At the DFT-HSE06 level, Pca21-phase ZrO2 doped with 3.12% Gd and 3.12% Sc (cation-site basis) and containing 1.56% compensating O vacancies (O-site basis) (stress-free, one quasi-random Zr30GdScO63 cell, single domain, axis 1 the long one and 3 along the polarization as counted from fluorite) (remark: not checked against measurements) shows an elastic constant C11 of 336 GPa, an elastic constant C22 of 389 GPa, an elastic constant C33 of 389 GPa, an elastic constant C23 of 130 GPa, an elastic constant C13 of 102 GPa and an elastic constant C12 of 133 GPa. According to rev-vdW-DF2, Co(CH2CHCH2)(CO) adsorbed on Co/Si-terminated CoSi(100) precovered with 12.8 Si per nm² (1.17 nm² cell) (remark: this method missed its lab check on clean surfaces) has a formation energy (against Co(s), CH4(g), H2O(g) and H2(g)) of 3.47 eV and a change in adsorption energy from the clean surface (positive if weaker) of 0.32 eV. At the HSE06+rVV10 on r2SCAN+rVV10 geometries level, 1T-SnS2 monolayer, free-standing, with adjacent upper-face and lower-face S vacancies at minimum separation and one Ta atom (remark: not checked against measurements; a lower state that displaces an atom of the sheet isn't counted) shows a barrier to pass through the sheet from its deepest site of 1.48 eV. At the r2SCAN+rVV10 level, monolayer PtSe2 on a polar monolayer of α-In2Se3-type Ga2S3 (1×1 on 1×1 cells, the polar layer strained to fit, as the polar layer's dipole switches from away from PtSe2 to toward it) (remark: not checked against measurements) shows a change in energy of 1.21 meV/Å², a change in the electrostatic potential step (vacuum above minus below) of 2.875 V, a change in the valence band offset (PtSe2's edge minus the polar layer's) of -1.393 eV, a change in the conduction band offset (PtSe2's edge minus the polar layer's) of -1.430 eV and a change in the mean electrostatic potential at PtSe2's atoms relative to the polar layer's of 1.373 V. According to r2SCAN+rVV10, the etch step (*O)SiF3 + F2(g) → *OF + SiF4(g) (F2 breaking the last Si-O back bond; once the site has reacted with 2 HF) on α-cristobalite SiO2(101) at a surface fluorine density of 4.9 nm⁻² (1.63 nm² cell) (remark: not checked against measurements) has an adsorption energy before reaction (negative if bound) of -0.18 eV and a reaction energy (from the separated reactants to the separated products) of -1.02 eV. At the r2SCAN ΔSCF level, an O atom (neighbours Ga at 1.82 Å (which has 4 O), Zn at 1.99 Å (4 O), In at 2.09 Å (5 O); 2.85 Å from the defect) at an O vacancy (charge +2; the missing O was bonded to 2 In and 1 Ga; nearest metals In at 2.2 Å, Ga at 2.9 Å, Zn at 3.2 Å, In at 3.4 Å and Ga at 3.8 Å) in amorphous indium gallium zinc oxide with an atomic ratio of In:Ga:Zn = 2:1:1 (remark: not checked against measurements; a learned potential made the glass; without the cell's charged background, about 0.2 eV higher per unit of positive charge) shows a core-level O 1s binding-energy shift (relative to its element's mean in the defect-free film) of 0.27 eV. At the PBEsol on HSE06 geometries level, a Zn antisite on the Ga site adjacent to a Zn antisite on the Ga site (Zn_Ga–Zn_Ga) in InGaZnO4 (IGZO) (space group P2/m, #10) (Ga and Zn ordered in rows, charge 0, spin 1, about C2h symmetry, nucleus: O with 1 Ga at 1.88 Å and 3 Zn at 1.95 to 2.20 Å, 2.8 Å from the atom with the most spin, mean of 4 alike) (remark: a mean over unlike nuclei or directions; not a gapped ground state in this method) shows an isotropic ¹⁷O hyperfine coupling a of 0.05 MHz, an axial ¹⁷O hyperfine coupling b (A∥ = a + 2b) of -0.30 MHz, a quadrupole coupling eQVzz/h of ¹⁷O of 3.12 MHz and a net spin on the atom (in its Voronoi cell) of 0.043 electrons. According to B3LYP-D4/C-PCM with no outer waters, [VOF2(HF)2(H2O)]⁺(aq) (distorted octahedral, singlet) has a shortest bond length from V to F of 1.729 Å, a longest bond length from V to F of 1.742 Å, a shortest bond length from V to HF of 2.228 Å, a longest bond length from V to HF of 2.387 Å, a bond length from V to oxo of 1.542 Å and a bond length from V to water of 1.959 Å. At the DFT-HSE06 level, an O vacancy near the interface of amorphous Al2O3 on amorphous InGaZn4O7 (4.1 Å into the amorphous Al2O3 from interface 1, at a site bonded to 3 Al) (remark: one site in one model; one charge is only metastable; the defect moves or rebonds away from this site; not converged with the cell's size; a lower structure may be missing; this method missed its lab check; includes rebonding) shows a vertical level above valence band of amorphous InGaZn4O7 (charge +1 to +2) of 0.73 eV and a mass-weighted displacement ΔQ between the charge states (+2/+1) of 15.9 amu^½ Å. According to DFT-PBEsol, Nb at the Σ7 (21-30)[0001] symmetric tilt grain boundary in hcp Ru (one solute atom per 0.61 nm²) (remark: only its sign in r2SCAN was checked against measurements; the host has moments that may be an artifact) has a Rice-Wang change in the work of separation per solute atom (negative if embrittling) (solute left where the cleavage finds it) of 0.45 eV. At the r2SCAN-D4 on a saddle from the learned potential OrbMol-v2 level, the homogeneous gas reaction Al(CH3)2Cl + SiCl3 → Al(CH3)2 + SiCl4 (abstraction route) (remark: not checked against measurements; DFT didn't confirm this saddle) shows a transition-state electronic energy relative to the separated reactants (doublet path) of 0.3 kJ/mol. According to CCSD(T)//ωB97X-D3(BJ), gaseous HfCl(OH) (name: chloro(hydroxo)hafnium) (remark: not checked against measurements; the spin-orbit correction may lower a closed shell slightly too much) has a vertical ionization energy of 7.69 eV, an adiabatic ionization energy of 7.23 eV, a vertical electron affinity of 0.58 eV and an adiabatic electron affinity of 0.72 eV.